{"compound": "SnSSe", "space_group": "F-43m", "system": "(110) surface, 9.4 Å film", "method": "HSE06", "ionization potential [eV]": 6.11}
{"compound": "SnGeSSe", "space_group": "P21/m", "system": "sheet, 2 layers", "method": "rev-vdW-DF2", "EA [eV]": 4.04}
{"compound": "Cu3Ni8(100)", "space_group": "C2/m, #12", "system": "11.3 Å thick", "method": "HSE06", "magnetization M [μB per atom]": 0.63}
{"compound": "SnAuPd(110)", "space_group": "I4mm, #107", "system": "15.0 Å thick", "method": "r2SCAN", "surface energy per unit area [J/m2]": 0.51}
{"compound": "Ge6Si9Sb", "space_group": "C2/m, #12", "system": "far configuration", "method": "vdW-DF-cx", "calculated energy gap between occupied and unoccupied states [eV]": 0.000}
{"compound": "Ti4C3S", "space_group": "P63/mmc", "system": "N substituting for C (site 2 of 2), 16.7% N", "method": "r2SCAN+D3(BJ)", "D(E) averaged from about 0.4 eV below to about 0.4 eV above EF [states/eV per atom]": 0.345}
{"compound": "Cu4HfY", "space_group": "P4/mmm, #123", "method": "PET-OMAD-S (machine-learned potential)", "average volume per atom [A^3/atom]": 15.7}
{"compound": "ordered CoGe0.625Si0.375", "space_group": "R3, #146", "system": "Pd_Co center (site 4 of 4), 1 of 16 replaced", "method": "LDA", "remark": "doubtful: it includes the strain energy of another functional's geometry", "ΔE_sub [eV]": 0.47}
{"compound": "AlZn", "space_group": "P4/nmm, #129", "method": "r2SCAN", "remark": "doubtful", "D(E) averaged from about 0.4 eV below to about 0.4 eV above EF [states/eV per atom]": 0.321}
{"compound": "Fe2VC", "space_group": "Pna21, #33", "method": "rev-vdW-DF2", "remark": "doubtful: it includes the strain energy of another functional's geometry", "E_f [eV/atom]": -0.18}
{"compound": "ordered HfSnS2.5Se1.5", "space_group": "P3m1, #156", "system": "In_Sn center (next to 3 S and 3 Se), 1 of 6 replaced", "method": "rVV10", "ΔE_sub [eV]": 0.33}
{"compound": "AlSrSiH(11-20)", "space_group": "P3m1, #156", "system": "4.2 Å thick", "method": "HSEsol", "calculated minimum direct band gap [eV]": 1.535}
{"compound": "Bi3PS3", "space_group": "P21/m", "system": "(010) surface, 4.1 Å film", "method": "LDA", "ionization potential [eV]": 5.18}
{"compound": "LaVO3", "space_group": "R-3c", "system": "Zr substituting for La, 1 in 6", "method": "r2SCAN", "remark": "not the ground state", "D(E) averaged from about 0.4 eV below to about 0.4 eV above EF [states/eV per atom]": 0.275, "spin polarization around the Fermi energy [%]": 99.98, "M_tot per cell [μ_B]": 13, "largest atomic spin magnetic moment [μ_B]": 1.876}
{"compound": "Cu2ScMg(110)", "space_group": "Fm-3m, #225", "system": "6.7 Å thick", "method": "TM", "electron work function [eV]": 3.73}
{"compound": "UCs2Br6", "space_group": "Fm-3m, #225", "method": "rMS-RPBEl", "remark": "doubtful: it includes the strain energy of another functional's geometry", "E_f [eV/atom]": -1.52}
{"compound": "ordered Mg0.25Zn0.75Se0.25Te0.75", "space_group": "Cm, #8", "system": "neutral Se_Te center (next to 2 Mg and 2 Zn), supercell size: 32 atoms", "method": "PBEsol", "average nearest-neighbor outward relaxation at the defect site [Å]": -0.138, "maximum host-atom displacement Δr_max [Å]": 0.163}
{"compound": "ordered CsCuCdSe1.5S0.5", "space_group": "Cm, #8", "method": "PET-OMAD-S (machine-learned potential)", "average volume per atom [A^3/atom]": 27.8}
{"compound": "VHfS2Se2", "system": "2D sheet", "method": "r2SCAN", "electron work function [eV]": 5.99}
{"compound": "ordered Hf0.5Zr1.5Au(110)", "space_group": "P4mm, #99", "system": "6.9 Å thick", "method": "r2SCAN+rVV10+SOC", "D(E) averaged from about 0.2 eV below to about 0.2 eV above EF [states/eV per atom]": 1.390}
{"compound": "SrHfIr2Al", "space_group": "I-4m2", "system": "Ta substituting for Hf, 1 in 5", "method": "HISS", "D(E) averaged from about 0.4 eV below to about 0.4 eV above EF [states/eV per atom]": 0.416}
{"compound": "TaMgCaN3", "space_group": "P21/m, #11", "method": "PBEsol", "effective mass of electrons [m_0]": 0.52}
{"compound": "Al9CuAg2", "space_group": "P-3, #147", "method": "HSE06", "D(E) averaged from about 0.4 eV below to about 0.4 eV above EF [states/eV per atom]": 0.303}
{"compound": "Mo4V3", "space_group": "I4/mmm, #139", "method": "PBEsol", "E_f [eV/atom]": -0.13}
{"compound": "Zn2MgSe3(100)", "space_group": "I-4m2, #119", "system": "10.1 Å thick", "method": "PBEsol", "surface energy per unit area [J/m2]": 0.44}
{"compound": "GaRhY(010)", "space_group": "Pnma, #62", "system": "6.4 Å thick", "method": "LDA", "D(E) averaged from about 0.2 eV below to about 0.2 eV above EF [states/eV per atom]": 0.556}
{"compound": "AlFe8Ti3", "space_group": "P3m1, #156", "system": "neutral Al_Fe center (site 2 of 4), supercell size: 36 atoms", "method": "PBEsol+DMFT", "largest screened d-shell local moment in the paramagnetic phase [μ_B]": 0.910, "maximum short-time (τ = 0) d-shell moment [μ_B]": 1.998}
{"compound": "La5Ag3", "space_group": "P4/mmm", "system": "(110) surface, 8.0 Å film", "method": "MACE-MPA-0 (machine-learned potential)", "surface energy per unit area [J/m2]": 0.68}
{"compound": "CuBa2O2F2", "space_group": "I4/mmm, #139", "system": "neutral Ba_Cu center, supercell size: 35 atoms", "method": "HSE06", "D(E) averaged from about 0.4 eV below to about 0.4 eV above EF [states/eV per atom]": 0.059}
{"compound": "CuAl2-type NiTa2", "space_group": "I4/mcm, #140", "system": "Ge_Ni center, 25% Ge substitution", "method": "r2SCAN+SOC", "D(E) averaged from about 0.4 eV below to about 0.4 eV above EF [states/eV per atom]": 0.737}
{"compound": "Sr2PtAuAl12", "space_group": "I4/mmm", "method": "PBEsol", "D(E) averaged from about 0.4 eV below to about 0.4 eV above EF [states/eV per atom]": 0.249, "SrPtAl6–SrAuAl6 mixing energy (P4/mmm endmembers as reference) [meV atom⁻¹]": -6.606}
{"compound": "NbYSi(001)", "space_group": "I4/mmm, #139", "system": "15.5 Å thick", "method": "PET-MAD-S 1.6 (machine-learned potential)", "surface energy per unit area [J/m2]": 0.87}